First-principles data

formula	symmetry	method	result
cubic ordered Mg0.5Cd0.5In2Te4	F-43m	PET-OMAD-S (machine-learned potential)	Voigt–Reuss–Hill shear modulus 11.74 GPa; E_VRH 32.25 GPa; C11 49.80 GPa; C12 38.68 GPa; C44 19.26 GPa; ν_VRH 0.373
CaSnNCl	R3m	PET-MAD-S 1.6 (machine-learned potential)	Voigt–Reuss–Hill shear modulus 14.56 GPa; E_VRH 37.68 GPa; C11 89.74 GPa; C12 42.92 GPa; C13 7.76 GPa; C33 31.05 GPa
rhombohedral InAlO3	R32	PBE	Voigt–Reuss–Hill shear modulus 84.42 GPa; E_VRH 220.1 GPa; C11 331.1 GPa; C12 157.4 GPa; C13 108.8 GPa
YIn4N5	Immm	PET-OMAD-S (machine-learned potential)	Voigt–Reuss–Hill shear modulus 91.70 GPa; E_VRH 230.7 GPa